Simulation summary

Calculations on the Pt_Ga defect in ZB GaAs (q = +1) with GGA-PBEsol (remark: rough, as its electronic state depends on the k-points; the force constants are rough; sensitive to a small gap between the defect's levels) yield a radial force constant kr between Pt and each of its 4 nearest As neighbours of 7.4 eV/Å².